r²SCAN+rVV10 gives the Au(001)/P4mm-PbTiO3(001)/Au(001) junction in short circuit (16 cation planes thick, ending in TiO2 below and PbO above, fcc Au strained to fit the film, abrupt single-domain model, polarized toward the top interface, reached by spontaneous reversal from the opposite polarity, planes counted from the interface that the polarization points away from) (remark: not checked against measurements; the electrode is strained by up to 5.7%) a cation–anion polar displacement along the film normal in cation plane 13 of 0.28 Å, a cation–anion polar displacement along the film normal in cation plane 14 of 0.37 Å, a cation–anion polar displacement along the film normal in cation plane 15 of 0.28 Å and a cation–anion polar displacement along the film normal in cation plane 16 of 0.40 Å.